Calculated properties

According to PBEsol+DMFT, NiAgBr6 [C2/m] has a maximum PM-phase persistent d-shell moment of 0.329 Bohr magnetons, a max. d-shell μ_inst of 1.019 Bohr magnetons and a quasiparticle mass renormalisation of 1.268.
According to PET-OMat-S (machine-learned potential), triclinic Ba8Sn3GeP8 [P1] (-1.6% isotropic strain within the (001) plane) has a volume of 31.5 Å³/atom.
At the SevenNet-l3i5 (machine-learned potential) level, a sheet of titanium sulfide TiS2 shows a frequency of the lowest Γ-point optical mode (negative values denote imaginary frequencies) of 150.9 1/cm.
At the BEEF-vdW level, VPO5 [P4/nmm] (started as P4/n) shows a Hill-averaged shear modulus G_H of 31.10 GPa, a polycrystalline Young's modulus (Hill) of 78.23 GPa, an elastic stiffness coefficient c11 of 241.7 GPa, an elastic stiffness coefficient c12 of 83.72 GPa and an elastic stiffness coefficient c13 of 12.14 GPa.
According to PBEsol, hexagonal zirconium tantalum chromium carbide ZrTaCrC [P-6m2] has a net magnetic moment μ of 0.13 μB/atom.
According to r2SCAN, orthorhombic In4NP2Sb [Pmm2] has a DOS near E_F (about ±0.2 eV) of 0.097 states/eV per atom.
At the r2SCAN level, orthorhombic Cd3HgS2Te2 [Pmm2] shows a formation enthalpy of -0.53 eV atom⁻¹.
In the lab, CO2 (solid, Pa-3) shows a Young's modulus of 13.12 GPa (80 K). At the rVV10 level, tetragonal CO2 [P42/mnm] shows a Hill-averaged shear modulus G_H of 4.58 GPa, a polycrystalline Young's modulus (Hill) of 11.92 GPa, an elastic stiffness coefficient c11 of 11.36 GPa, an elastic stiffness coefficient c12 of 8.70 GPa and an elastic stiffness coefficient c13 of 8.88 GPa.